Calculations on a freestanding anatase-phase (I41/amd) TiO₂ nanosheet with (100) faces and 8 cation layers (2×1 cell, with 4 HCl taken up on each face per 72 Å² cell) with PBEsol on r2SCAN+rVV10 geometries (remark: not checked against measurements; these methods wrongly put other TiO2 phases below rutile) yield an energy relative to the bulk rutile (P42/mnm) phase and free HCl at 0 K of -127.6 meV per cation and an energy of the crystal that it was cut from relative to the bulk rutile (P42/mnm) phase of -63.4 meV per cation.